With WC, we obtain for a sheet of ScBi2SbTe6 (Cm) (layer number N = 1) a mean electron effective mass of 0.17 m_e.
With PBE, we obtain for a sheet of 2H-WSSe (2L) a mean electron effective mass of 0.61 m_e.
Calculations on ScGaTa2O8 (scandium gallium tantalum oxide) (Cm) with PBE yield a mean electron effective mass of 3.26 m_e.
Calculations on ZnAl2P2I2 (Fmm2) with PBE+D3(BJ) yield a mean electron effective mass of 0.33 m_e.
With TPSS, we obtain for InGaSe2 (R3m) a mean electron effective mass of 0.09 m_e.
With r2SCAN, we obtain for H2Zn4AsPO10 (P1) a mean electron effective mass of 0.40 m_e.
Calculations on a sheet of alpha-GeSe (Pnma) (2 layers) with SCAN yield a mean electron effective mass of 0.16 m_e.
Calculations on ScIn3O6 (Cm) with SCAN yield a mean electron effective mass of 0.27 m_e.
Calculations on Zn4Zr2SiGeN8 (P1) with r2SCAN yield a mean electron effective mass of 0.38 m_e.
With PBE, we obtain for Rb2Pb2Cl3IBr2 (Pmm2) a mean electron effective mass of 0.23 m_e.
With PBEsol, we obtain for Cs5Rb6NaO12 (Pmm2) a mean electron effective mass of 0.83 m_e.
With PBE+D3(BJ), we obtain for α-CsPbI3 (Pm-3m) a mean electron effective mass of 0.17 m_e.
Calculations on NaLiPNbS6 (R3) with PBEsol yield a mean electron effective mass of 1.20 m_e.
With r2SCAN+D3(BJ), we obtain for Sb8SeS11 (Pm) a mean electron effective mass of 0.47 m_e.
With rev-vdW-DF2, we obtain for a sheet of alpha-SnSe (2L) a mean electron effective mass of 0.14 m_e.
With WC, we obtain for KMg4AsO3 (P-6m2) a mean electron effective mass of 0.18 m_e.
With PBEsol, we obtain for MgHgZn2S4 (magnesium mercury zinc sulfide) (Pm) a mean electron effective mass of 0.14 m_e.
With PBE+D3, we obtain for a sheet of PbF4 (lead fluoride) (I4/mmm) (layer number N = 1) a mean electron effective mass of 1.05 m_e.
With r2SCAN, we obtain for ordered Mg0.5Cd0.5O (P3m1) a mean electron effective mass of 0.25 m_e.
With LDA, we obtain for Ga2Al2Sb3As (Pm) (remark: doubtful: the gap is so narrow that the bands may be inverted) a mean electron effective mass of 0.06 m_e.
Calculations on a sheet of BiSbTe3 (Cm) (1 layer) with PBEsol+D3 yield a mean electron effective mass of 0.10 m_e.
With optB86b-vdW, we obtain for ScAlN2 (Cm) a mean electron effective mass of 0.36 m_e.
With LDA, we obtain for Bi2PCl2I (Pmn21) a mean electron effective mass of 0.50 m_e.
Calculations on Ge3Sn2SiN8 (Pm) with PBEsol yield a mean electron effective mass of 0.23 m_e.